crystal	case	method	remark	result
2×1-reconstructed Si(001), otherwise H-terminated	reaction SiH2Cl2(g) → SiHCl2* + H* (dissociative adsorption) at the two atoms of one dimer (bare Si and bare Si), 2.36 nm² cell	transition-state theory on rev-vdW-DF2//r2SCAN+rVV10	r2SCAN+rVV10 missed its lab check on barriers	log10 of the rate constant in s⁻¹ from the adsorbed state at 800 °C 11.3; log10 of the rate constant in s⁻¹ from the adsorbed state at 1000 °C 11.4
Ti(0001) with a terrace Cl coverage of 5.1 nm⁻²	etch step *TiCl3 + *Cl → TiCl4(g) (the Ti is an adatom, and takes Cl from the terrace), 1.19 nm² cell	transition-state theory on r2SCAN+rVV10	not checked against measurements; r2SCAN+rVV10's magnetism here may be an artefact; the products lie above the transition state	log10 of the rate coefficient for barrier crossing in s⁻¹ at 25 °C 5.8; log10 of the rate coefficient for barrier crossing in s⁻¹ at 250 °C 8.9; log10 of the rate coefficient for barrier crossing in s⁻¹ at 600 °C 10.6
otherwise H-covered Si(001)-2×1	reaction Cl* + H* → HCl(g) (recombinative desorption) at the two atoms of one dimer (Si-Cl and Sn-H), 2.36 nm² cell	transition-state theory on HSE06-D3(BJ)//r2SCAN+rVV10 with a CCSD(T) cluster correction	r2SCAN+rVV10 missed its lab check on barriers; the products lie above the transition state	log10 of the rate coefficient for crossing the barrier, in s⁻¹, at 400 °C -2.7; log10 of the rate coefficient for crossing the barrier, in s⁻¹, at 600 °C 0.9; log10 of the rate coefficient for crossing the barrier, in s⁻¹, at 800 °C 3.2; log10 of the rate coefficient for crossing the barrier, in s⁻¹, at 1000 °C 4.8
Ge(100)-(2×1) with one OH and one H per dimer, all OH on the same side of the dimer row	reaction O-H* + HfCl4 → O-HfCl3* + HCl (first ligand exchange), 1.28 nm² cell	transition-state theory on rev-vdW-DF2//r2SCAN+rVV10	r2SCAN+rVV10 missed its lab check on barriers	log10 of the rate constant in s⁻¹ from the adsorbed state at 100 °C 3.4; log10 of the rate constant in s⁻¹ from the adsorbed state at 200 °C 5.4; log10 of the rate constant in s⁻¹ from the adsorbed state at 300 °C 6.8; log10 of the rate constant in s⁻¹ from the adsorbed state at 400 °C 7.7